DFT results

Calculations on Al on Si's site next to interstitial Fe in diamond cubic Si in Fd-3m (charge +1, spin 2, about Cs symmetry, nucleus: Si with 4 Si at 2.36 to 2.41 Å and 1 Fe at 2.73 Å, 2.73 Å from the atom with the most spin) with hybrid DFT (HSE06) (remark: the isotropic part lacks core polarization) yield a ²⁹Si HFC A<sub>xx</sub> (principal value of smallest magnitude) of -4.18 MHz, a ²⁹Si A-tensor principal component of second-largest magnitude of -5.27 MHz and a ²⁹Si A-tensor eigenvalue of greatest magnitude of -8.68 MHz.